DFT results

| formula | symmetry | system | method | remark | result |
|---|---|---|---|---|---|
| Sr2SnI6 | R-3m | - | r2SCAN+rVV10 | - | mean electron effective mass 0.42 m_e |
| RbCuF6 | R-3 | on the lattice of RbAuF6 | r2SCAN0 | - | theoretical smallest direct gap 3.730 eV |
| MoCoNi$_{2}$ | P4/mmm | - | DFT (LDA) | doubtful: it includes the strain energy of another functional's geometry | formation energy -0.02 eV/atom |
| Sn7S2Se2Te3 | R-3m | - | DFT-PBEsol | - | formation energy -0.37 eV/atom |
| BaSrMnZn₂As₂O₂ | I4mm | (001) plane strained biaxially by +1% | DFT-HSE06 | - | net magnetic moment 0.55 μB/atom |
| Ba$_{3}$PbS$_{4}$ | P4/mmm | - | BEEF-vdW | - | mean electron effective mass 0.27 m_e |
| MgK$_{2}$SiTeSe$_{3}$ | Cm | on the lattice of MgTl2SiTeSe3 | DFT-r2SCAN | - | onset of strong absorption (10 per μm) 3.636 eV; reflectance at 589 nm 16.73 %; refractive index at 589 nm 2.384; extinction coefficient at 589 nm 0.000; refractive index at 193 nm 2.252; extinction coefficient at 193 nm 1.782 |
| L12 Pt$_{3}$Ag | Pm$\bar{3}$m | +2.25% uniaxial strain along [111], other dimensions held | DFT-HSE06 | - | theoretical band gap 0.00 eV |
| In$_{3}$Se$_{2}$S$_{2}$ | C2/m | - | vdW-DF | doubtful: it includes the strain energy of another functional's geometry | formation energy -0.53 eV/atom |
| ScCo$_{2}$ | Fd$\bar{3}$m | spins ferromagnetic | DFT-r2SCAN | - | density of states within about 0.2 eV of the Fermi level 0.844 states/eV per atom; spin polarisation near the Fermi level -60.73 %; largest spin moment on one atom 1.362 μB |
| CoPtPdSi$_{3}$ | P4mm | at 15 GPa | DFT-r2SCAN | - | change in volume -6.298 % |
| Mn$_{6}$PtAl | Pm$\bar{3}$ | - | r2SCAN+rVV10 | doubtful: it includes the strain energy of another functional's geometry | formation energy -0.10 eV/atom |
| Rh$_{2}$CoNiAl$_{4}$ | R$\bar{3}$m | on the lattice of Rh2CoPtAl4 | DFT-HSE06 | - | theoretical band gap 0.00 eV |
| Ni$_{3}$Ag$_{2}$Al | C2/m | - | PBEsol+DMFT | - | largest lasting moment of a d shell in the paramagnet 0.137 μB; largest instantaneous moment of a d shell 0.981 μB; mass enhancement of the quasiparticles 1.530 |
| MgTaRuAu | F-43m | - | DFT-PBEsol | - | lowest optical phonon at the zone centre (negative if imaginary) 96.85 cm⁻¹ |
| KNaBeGeBr6 | R3 | on the lattice of KNaBeGeCl6 | DFT-r2SCAN | - | mean distance to the nearest neighbour 2.403 Å; mean distance from the Br site to its first shell of neighbours 2.273 Å |
| Ti$_{3}$Ni$_{3}$PtBi$_{4}$ | Cm | - | DFT-HSE06 | - | theoretical band gap 0.46 eV |
| MoWSb3 | Cm | at 1 GPa | DFT-PBEsol | - | density of states within about 0.2 eV of the Fermi level 0.459 states/eV per atom |
| BaPtO3 | P63/mmc | - | WC | - | theoretical band gap 1.64 eV |
| NbSn$_{2}$S$_{5}$Se | P3m1 | - | r2SCAN+rVV10 | - | volume 22.3 Å³/atom |
| LaSiO | R$\bar{3}$m | - | DFT-r2SCAN | - | theoretical band gap 0.64 eV |
| Sc2Pt6B | Fm-3m | - | DFT-HSE06 | - | theoretical band gap 0.00 eV |
| SrCu$_{2}$GeSe$_{4}$ | I$\bar{4}$2m | on the lattice of SrCu2GeS4 | DFT-PBEsol | doubtful: the gap is so narrow that the bands may be crossed or inverted | theoretical smallest direct gap 0.130 eV |
| ordered Sr$_{2}$Zn$_{0.5}$Cd$_{0.5}$ | P4/nmm | on the lattice of Ba4ZnCd | vdW-DF-cx | - | density of states within about 0.4 eV of the Fermi level 0.825 states/eV per atom |